Calculated properties

Within r2SCAN meta-GGA, U7K2O22 [Pbam, orthorhombic] is found to have a ΔH_f of -3.2 eV atom⁻¹.